{"compound": "GaN (gallium nitride)", "system": "complex formed by interstitial nitrogen and substitutional phosphorus on the nitrogen site (N_i–P_N), charge +1, C1 symmetry, local vibrational mode: the 2nd highest of 6 found about its light atoms", "method": "RPBE at r2SCAN's lattice", "remark": "may lie within the host's longitudinal optical band", "harmonic vibrational frequency [cm⁻¹]": 749}